| Crystal | System | Theory | Remark | Decadic logarithm of the uptake rate ratio r(W(110))/r(Si$_3$N$_4$) at 150 °C | Decadic logarithm of the uptake rate ratio r(W(110))/r(Si$_3$N$_4$) at 250 °C | Decadic logarithm of the uptake rate ratio r(W(110))/r(Si$_3$N$_4$) at 350 °C |
|---|---|---|---|---|---|---|
| bare W(110) versus amorphous Si$_3$N$_4$ with surface densities of 4.3 nm⁻² NH$_2$ and 4.3 nm⁻² NH | initial uptake of tetraisopropoxohafnium after the inhibitor aniline (100 Pa; a full layer wherever it stays), partial pressure of the precursor: 10 Pa | transition-state theory on rev-vdW-DF2//r²SCAN+rVV10 (no better than guessing on published processes) | this method missed its lab check on sticking probabilities; first steps on ideal surfaces, not a film's selectivity; one patch of a glass that a learned potential made; the slab has a lower form; this approach missed its lab check on selectivity; uptake on W(110) may be too high | 0.1 | 1.2 | 1.1 |